Calculated properties

Ag3Zn3Al2 (space group C2/m), (010) surface, 6.9 Å film
functional: DFT-PBEsol
density of states within about 0.2 eV of the Fermi level: 0.313 states/eV per atom